Relaxed structures from a DFT study of an ordered monolayer of the phosphonic acid C6H2F5O3P (R-PO(OH)2 → RPO3H* + ½ H2, R = pentafluorophenyl) on bare NiAl(110)

They can include metastable forms, forms that only their symmetry keeps from distorting, and reference structures, such as a clean host or a free molecule. Many lattices were held, and may come from another functional. Learned potentials proposed many of the starting structures, and made any amorphous part.

A slab (16 Al, 12 C, 10 F, 2 H, 16 Ni, 6 O and 2 P atoms), relaxed in rev-vdW-DF2 with the first 16 atoms held:
64
Lattice="5.7149 0 0 0 8.0821 0 0 0 36" pbc="T T F"
Al 1.429 0 1
Al 4.286 0 1
Ni 0 2.021 1
Ni 2.857 2.021 1
Al 1.429 4.041 1
Al 4.286 4.041 1
Ni 0 6.062 1
Ni 2.857 6.062 1
Ni 0 0 3.021
Ni 2.857 0 3.021
Al 1.429 2.021 3.021
Al 4.286 2.021 3.021
Ni 0 4.041 3.021
Ni 2.857 4.041 3.021
Al 1.429 6.062 3.021
Al 4.286 6.062 3.021
Al 1.425 0 5.037
Al 4.288 0.001 5.022
Ni 2.861 2.018 5.034
Al 1.425 4.042 4.994
Al 4.29 4.044 5.027
Ni 5.713 2.02 5.125
Ni 0 6.068 5.059
Ni 2.859 6.063 5.093
Ni 2.874 -0.001 6.898
Ni 2.82 4.047 6.867
Ni 0.035 4.065 6.88
Ni 5.695 8.066 6.916
Al 1.467 2.026 7.308
Al 4.253 2.061 7.342
Al 4.286 6.035 7.399
Al 1.422 6.072 7.369
O 4.482 2.118 9.233
O 1.305 2.082 9.252
O 4.082 5.794 9.267
O 1.569 6.112 9.336
H 0.672 7.413 9.754
P 0.01 1.536 9.896
H 2.216 3.354 9.872
O 5.622 8.065 9.858
P 2.81 5.527 10.064
O 2.628 4.039 10.484
F 2.861 0.343 10.602
F 5.609 4.274 11.188
C 0.027 1.943 11.665
C 2.928 6.32 11.696
C 2.935 7.716 11.749
C 5.714 3.276 12.091
F 0.12 7.726 12.423
C 0.094 0.976 12.683
C 2.973 0.354 12.935
F 2.954 1.707 12.92
C 2.967 5.672 12.938
F 2.967 4.326 13.049
C 0.071 3.64 13.43
F 0.068 4.944 13.785
C 0.137 1.318 14.032
C 3.011 6.366 14.148
C 3.014 7.756 14.15
C 0.135 2.657 14.414
F 0.194 0.348 14.969
F 3.051 0.363 15.302
F 3.053 5.691 15.31
F 0.195 2.996 15.707

A slab (16 Al, 12 C, 10 F, 2 H, 16 Ni, 6 O and 2 P atoms), relaxed in rev-vdW-DF2 with the first 16 atoms held:
64
Lattice="5.7149 0 0 0 8.0821 0 0 0 36" pbc="T T F"
Al 1.429 0 1
Al 4.286 0 1
Ni 0 2.021 1
Ni 2.857 2.021 1
Al 1.429 4.041 1
Al 4.286 4.041 1
Ni 0 6.062 1
Ni 2.857 6.062 1
Ni 0 0 3.021
Ni 2.857 0 3.021
Al 1.429 2.021 3.021
Al 4.286 2.021 3.021
Ni 0 4.041 3.021
Ni 2.857 4.041 3.021
Al 1.429 6.062 3.021
Al 4.286 6.062 3.021
Al 4.288 0.001 4.95
Al 1.43 4.038 4.95
Al 1.428 0.007 5.09
Ni 0.002 2.024 5.093
Ni 2.86 2.017 5.096
Al 4.285 4.034 5.091
Ni 0 6.063 5.077
Ni 2.857 6.059 5.078
Ni 3.017 0.004 6.891
Ni 5.552 0.015 6.892
Ni 0.161 4.034 6.891
Ni 2.693 4.023 6.892
Al 4.268 5.929 7.299
Al 1.41 6.191 7.3
Al 1.431 1.897 7.434
Al 4.289 2.138 7.427
O 1.428 1.265 9.268
O 4.284 2.77 9.26
O 4.108 5.386 9.253
O 1.252 6.73 9.253
O 0.571 4.201 9.835
H 0.906 5.144 9.77
H 3.766 6.972 9.771
O 3.43 7.915 9.836
P 4.715 4.101 9.864
P 1.86 8.015 9.867
F 2.327 5.294 11.485
F 5.185 6.817 11.482
C 4.348 4.041 11.651
C 1.493 8.066 11.654
F 3.508 1.204 12.105
F 0.646 2.816 12.097
C 3.22 4.614 12.238
C 0.367 7.489 12.239
C 2.393 0.58 12.549
C 5.246 3.439 12.543
C 2.973 4.579 13.605
C 0.122 7.515 13.607
C 2.192 0.59 13.925
C 5.042 3.419 13.919
F 1.865 5.168 14.111
F 4.731 6.922 14.111
C 1.044 0.019 14.465
C 3.893 3.986 14.461
F 3.093 1.173 14.744
F 0.226 2.828 14.735
F 0.836 0.024 15.788
F 3.681 3.969 15.783

A slab (16 Al, 12 C, 10 F, 2 H, 16 Ni, 6 O and 2 P atoms), relaxed in rev-vdW-DF2 with the first 16 atoms held:
64
Lattice="-8.5724 4.0411 0 -2.8575 -4.0411 0 0 0 36" pbc="T T F"
Ni -5.715 -2.02 1
Ni -2.857 -2.02 1
Al -10.001 0 1
Al -7.144 0 1
Al -4.286 0 1
Al -1.429 0 1
Ni -8.572 2.021 1
Ni -5.715 2.021 1
Al -4.286 -2.021 3.021
Al -1.429 -2.021 3.021
Ni -8.572 0 3.021
Ni -5.715 0 3.021
Ni -2.857 0 3.021
Ni 0 0 3.021
Al -7.144 2.021 3.021
Al -4.286 2.021 3.021
Ni -2.856 -2.02 5.048
Al -9.996 0.003 5.019
Al -7.143 0 5.023
Al -4.291 -0.001 5.021
Al -1.428 0.001 5.019
Ni -5.714 -2.022 5.106
Ni -8.573 2.023 5.101
Ni -5.715 2.021 5.05
Ni -2.85 -4.031 6.886
Ni -8.569 0.004 6.905
Ni -5.717 0 6.908
Ni -2.863 -0.007 6.888
Al -7.134 2.033 7.347
Al -4.246 -2.047 7.39
Al -1.466 -1.993 7.391
Al -4.295 2.012 7.35
O -4.358 -2.046 9.305
O -4.041 1.883 9.316
O -9.928 2.06 9.306
O -7.387 2.169 9.305
H -9.319 -0.611 9.734
H -4.969 0.632 9.736
P -5.638 -1.524 9.947
O -8.527 -0.007 9.901
O -5.767 0.024 9.862
P -8.646 1.545 9.948
F -2.852 -3.828 11.268
F -2.862 -0.163 11.351
C -5.672 -1.855 11.733
C -8.593 1.917 11.723
C -2.839 0.877 12.22
C -8.569 3.242 12.168
F -8.556 -0.392 12.442
F -5.686 0.478 12.38
C -5.699 -0.84 12.702
C -8.545 0.935 12.723
C -8.517 3.575 13.516
C -2.873 0.587 13.579
F -2.79 -3.214 13.906
F -2.878 -0.69 14.017
C -5.733 -1.108 14.068
C -8.498 1.246 14.079
C -5.747 -2.422 14.514
C -8.485 2.575 14.483
F -5.702 -0.092 14.955
F -8.518 0.26 14.999
F -2.892 1.341 15.824
F -8.47 2.896 15.783

A slab (20 Al, 12 C, 10 F, 2 H, 20 Ni, 6 O and 2 P atoms), relaxed in rev-vdW-DF2 with the first 20 atoms held:
72
Lattice="-8.5724 8.0821 0 -2.8575 -4.0411 0 0 0 36" pbc="T T F"
Ni -2.857 -2.02 1
Al -4.286 0 1
Al -1.429 0 1
Ni -8.572 2.021 1
Ni -5.715 2.021 1
Ni -2.858 2.021 1
Al -10.001 4.041 1
Al -7.144 4.041 1
Al -4.286 4.041 1
Ni -8.572 6.062 1
Al -4.286 -2.021 3.021
Al -1.429 -2.021 3.021
Ni -5.715 0 3.021
Ni -2.857 0 3.021
Ni 0 0 3.021
Al -7.144 2.021 3.021
Al -4.286 2.021 3.021
Ni -8.572 4.041 3.021
Ni -5.715 4.041 3.021
Al -7.144 6.062 3.021
Ni -2.842 -2.021 5.033
Al -4.282 0 5.014
Al -1.438 0.005 5.022
Ni -8.567 2.021 5.033
Ni -2.876 2.025 5.02
Al -7.139 4.044 5.018
Al -7.144 0.007 5.055
Ni -5.718 2.025 5.136
Al -10 4.034 5.051
Ni -8.569 6.057 5.132
Ni -5.668 0.026 6.914
Ni -2.876 0.014 6.924
Ni -0.039 -0.012 6.908
Ni -8.532 4.024 6.919
Ni -5.747 4.065 6.927
Al -4.296 -2.017 7.147
Al -1.491 -2.035 7.333
Al -7.159 2.021 7.439
Al -4.225 2.072 7.4
Al -7.132 6.081 7.452
O -9.974 5.968 9.197
O -6.884 1.881 9.306
O -4.339 2.089 9.362
O -7.435 6.207 9.399
H -6.143 -0.677 9.901
P -5.6 1.497 10.037
H -9.212 3.502 9.996
P -8.74 5.689 10.048
O -5.426 -0.049 10.219
F -0.663 0.486 10.364
O -8.633 4.176 10.457
F -5.734 4.35 10.805
C -0.605 -0.134 11.56
C -8.96 6.563 11.618
C -5.678 2.158 11.723
C -5.782 3.544 11.886
F -3.807 -2.061 12.597
C -0.769 0.648 12.698
F -5.623 0.044 12.877
C -5.701 1.392 12.898
C -8.962 5.985 12.894
C -5.917 4.148 13.129
F -8.804 4.653 13.077
F -6.018 5.493 13.23
C -0.739 0.041 13.954
C -9.13 6.745 14.051
C -5.834 1.976 14.158
C -5.948 3.36 14.276
F -0.885 0.785 15.061
F -5.882 1.202 15.26
F -9.118 6.152 15.259
F -6.095 3.931 15.48

A slab (20 Al, 12 C, 10 F, 2 H, 20 Ni, 6 O and 2 P atoms), relaxed in rev-vdW-DF2 with the first 20 atoms held:
72
Lattice="2.8575 8.0821 0 -5.7149 4.0411 0 0 0 36" pbc="T T F"
Ni -2.857 2.021 1
Ni 0 2.021 1
Al -4.286 4.041 1
Al -1.429 4.041 1
Al 1.429 4.041 1
Ni -2.857 6.062 1
Ni 0 6.062 1
Al -1.429 8.082 1
Al 1.429 8.082 1
Ni -2.858 10.103 1
Ni 0 0 3.021
Al -1.429 2.021 3.021
Ni -2.857 4.041 3.021
Ni 0 4.041 3.021
Al -4.286 6.062 3.021
Al -1.429 6.062 3.021
Al 1.429 6.062 3.021
Ni -2.857 8.082 3.021
Ni 0 8.082 3.021
Al -1.429 10.103 3.021
Ni -0.024 2.031 5.022
Al -4.312 4.047 4.996
Al -1.433 4.036 5.046
Ni -2.83 6.044 5.016
Al -4.239 8.073 5.013
Al -1.421 8.073 5.026
Al 1.403 8.079 5.045
Ni 0.001 6.049 5.093
Ni -2.844 10.101 5.145
Ni -0.018 10.102 5.094
Ni -0.023 0.028 6.905
Ni -2.94 4.014 6.867
Ni 0.08 4.044 6.853
Ni -2.776 8.026 6.953
Ni -0.06 8.062 6.973
Al -4.271 6.058 7.134
Al 1.418 6.069 7.299
Al -1.423 2.018 7.354
Al -1.461 5.966 7.534
Al -1.423 10.097 7.466
O -1.326 2.477 9.207
O 1.548 6.042 9.22
O -1.464 5.103 9.267
O -1.654 10.475 9.326
H -0.665 0.7 9.825
H 0.997 4.69 9.772
P -0.975 3.807 9.919
P -2.985 10.665 10.042
O 0.576 3.85 10.158
O 2.424 8.09 10.499
F -1.404 8.153 10.773
F -3.614 4.88 11.058
C -1.677 3.607 11.577
C -2.988 9.757 11.599
C -2.255 8.564 11.734
C -2.955 4.069 11.906
F 0.244 2.401 12.326
C -1.008 2.848 12.547
C 1.83 6.03 12.634
F 1.06 7.136 12.58
C -2.404 7.735 12.842
F -1.714 6.58 12.933
C -3.569 3.727 13.111
F -4.814 4.14 13.412
C -1.589 2.517 13.769
C 1.673 5.213 13.75
C -3.3 8.078 13.851
C -2.886 2.942 14.038
F -0.916 1.796 14.683
F 0.798 5.54 14.721
F -3.464 7.266 14.906
F -3.48 2.613 15.198

A slab (20 Al, 12 C, 10 F, 2 H, 20 Ni, 6 O and 2 P atoms), relaxed in rev-vdW-DF2 with the first 20 atoms held:
72
Lattice="-8.5724 8.0821 0 -2.8575 -4.0411 0 0 0 36" pbc="T T F"
Ni -2.857 -2.02 1
Al -4.286 0 1
Al -1.429 0 1
Ni -8.572 2.021 1
Ni -5.715 2.021 1
Ni -2.858 2.021 1
Al -10.001 4.041 1
Al -7.144 4.041 1
Al -4.286 4.041 1
Ni -8.572 6.062 1
Al -4.286 -2.021 3.021
Al -1.429 -2.021 3.021
Ni -5.715 0 3.021
Ni -2.857 0 3.021
Ni 0 0 3.021
Al -7.144 2.021 3.021
Al -4.286 2.021 3.021
Ni -8.572 4.041 3.021
Ni -5.715 4.041 3.021
Al -7.144 6.062 3.021
Al -7.142 0.016 5.024
Al -4.294 -0.015 5.045
Al -1.48 -0.017 4.98
Ni -5.68 2.025 5.027
Al -7.094 4.059 4.987
Ni -2.887 -2.05 5.055
Ni -2.877 2.016 5.108
Ni -8.564 2.059 5.051
Al -9.996 4.055 5.126
Ni -8.571 6.074 5.152
Ni -5.737 -0.014 6.926
Ni -2.872 -0.026 6.94
Ni -0.223 -0.005 6.886
Ni -8.341 4.101 6.895
Ni -5.683 4.073 6.948
Al -7.093 2.018 7.149
Al -7.063 6.174 7.347
Al -1.475 -2.087 7.366
Al -4.323 -1.998 7.424
Al -4.335 2.001 7.421
O -9.928 2.73 9.127
O -9.799 5.33 9.123
O -4.514 -1.959 9.392
O -4.208 1.963 9.411
H -5.196 0.673 9.898
P -10.17 4.046 9.874
H -3.614 -3.198 10.008
F -7.215 3.841 9.972
P -2.953 2.547 10.092
O -5.935 0.057 10.196
O -0.209 0.093 10.406
F -2.895 -0.286 10.973
C -7.756 3.834 11.209
C -9.146 3.923 11.366
C -2.865 1.947 11.797
C -2.759 0.568 12.016
F -5.553 3.645 12.084
C -6.885 3.72 12.285
C -9.628 3.866 12.682
C -5.625 -1.275 12.933
F -5.702 0.073 12.856
F -10.949 3.902 12.964
C -2.524 0.018 13.268
F -2.401 -1.318 13.42
C -7.395 3.677 13.581
C -8.773 3.747 13.779
C -2.559 2.235 14.205
C -2.425 0.858 14.375
F -6.562 3.561 14.628
F -9.275 3.692 15.027
F -5.307 -0.986 15.268
F -2.198 0.345 15.59

A slab (12 Al, 6 C, 5 F, 1 H, 12 Ni, 3 O and 1 P atoms), relaxed in rev-vdW-DF2 with the first 12 atoms held:
40
Lattice="-5.7149 4.0411 0 -2.8575 -4.0411 0 0 0 36" pbc="T T F"
Ni -2.857 -2.02 1
Al -7.144 0 1
Al -4.286 0 1
Al -1.429 0 1
Ni -5.715 2.021 1
Ni -2.857 2.021 1
Al -4.286 -2.021 3.021
Al -1.429 -2.021 3.021
Ni -5.715 0 3.021
Ni -2.857 0 3.021
Ni 0 0 3.021
Al -4.286 2.021 3.021
Ni -2.845 -2.018 5.047
Al -7.143 -0.002 5.045
Al -4.283 -0.005 5.023
Al -1.435 0.002 5.029
Ni -2.87 2.015 5.029
Ni -5.714 2.019 5.138
Ni -5.691 0.005 6.919
Ni -2.871 0.003 6.934
Ni -0.019 -0.008 6.915
Al -4.296 -2.023 7.181
Al -1.479 -2.028 7.394
Al -4.241 2.038 7.43
O -7.025 1.952 9.263
O -4.453 2.081 9.335
H -6.091 -0.428 10.088
P -5.758 1.74 10.086
F -1.592 0.331 10.536
O -5.743 0.278 10.692
C -0.712 0.02 11.509
C -5.75 2.829 11.523
F -3.972 -1.863 12.429
C -3.336 -3.049 12.48
F -4.126 1.467 12.62
C -4.844 2.61 12.572
C -2.421 -3.299 13.502
C -7.465 -0.479 13.557
F -2.176 -2.355 14.427
F -6.571 -0.71 14.536

A slab (12 Al, 6 C, 5 F, 1 H, 12 Ni, 3 O and 1 P atoms), relaxed in rev-vdW-DF2 with the first 12 atoms held:
40
Lattice="-5.7149 4.0411 0 -2.8575 -4.0411 0 0 0 36" pbc="T T F"
Ni -2.857 -2.02 1
Al -7.144 0 1
Al -4.286 0 1
Al -1.429 0 1
Ni -5.715 2.021 1
Ni -2.857 2.021 1
Al -4.286 -2.021 3.021
Al -1.429 -2.021 3.021
Ni -5.715 0 3.021
Ni -2.857 0 3.021
Ni 0 0 3.021
Al -4.286 2.021 3.021
Ni -2.866 -1.997 5.048
Al -7.177 0.005 5.003
Al -1.399 0.01 4.997
Ni -5.706 -2.011 5.129
Al -4.28 0.01 5.091
Ni -5.712 2.013 5.06
Ni -5.862 -0.023 6.895
Ni -2.69 0.063 6.902
Ni -2.874 -4.009 6.974
Al -1.438 -2 7.181
Al -4.338 1.997 7.304
Al -4.226 -1.909 7.432
O -4.198 1.236 9.01
O -4.363 -1.359 9.362
P -3.998 0.024 9.916
F -6.996 -0.314 10.248
H -1.995 0.797 10.291
O -2.499 -0.043 10.422
C -6.423 0.372 11.26
C -5.027 0.465 11.349
F -2.902 -3.159 12.031
C -7.277 0.997 12.163
C -4.526 1.222 12.418
F -3.197 1.426 12.578
C -6.745 1.749 13.207
C -5.362 1.853 13.339
F -1.842 -1.669 14.074
F -4.838 2.59 14.34

A slab (12 Al, 6 C, 5 F, 1 H, 12 Ni, 3 O and 1 P atoms), relaxed in rev-vdW-DF2 with the first 12 atoms held:
40
Lattice="-5.7149 4.0411 0 -2.8575 -4.0411 0 0 0 36" pbc="T T F"
Ni -2.857 -2.02 1
Al -7.144 0 1
Al -4.286 0 1
Al -1.429 0 1
Ni -5.715 2.021 1
Ni -2.857 2.021 1
Al -4.286 -2.021 3.021
Al -1.429 -2.021 3.021
Ni -5.715 0 3.021
Ni -2.857 0 3.021
Ni 0 0 3.021
Al -4.286 2.021 3.021
Ni -2.868 -2.023 5.035
Al -7.148 0.005 5.025
Al -4.287 0 5.046
Al -1.425 -0.001 5.028
Ni -5.702 2.027 5.036
Ni -2.859 2.022 5.14
Ni -8.57 0.001 6.934
Ni -5.74 -0.007 6.918
Ni -2.837 0.009 6.918
Al -7.142 2.02 7.178
Al -4.237 -2.009 7.42
Al -4.338 2.004 7.419
O -4.437 -1.935 9.292
O -4.153 1.972 9.322
P -5.718 -1.727 10.094
H -5.403 0.441 10.094
F -1.395 -0.355 10.513
O -5.745 -0.265 10.701
C -2.244 -0.022 11.505
C -2.891 1.225 11.53
F -1.865 -2.185 12.421
C -2.478 -0.988 12.483
C -3.78 1.462 12.589
F -4.48 2.617 12.644
C -3.37 -0.716 13.52
C -4.019 0.517 13.581
F -3.616 -1.651 14.453
F -4.889 0.77 14.575
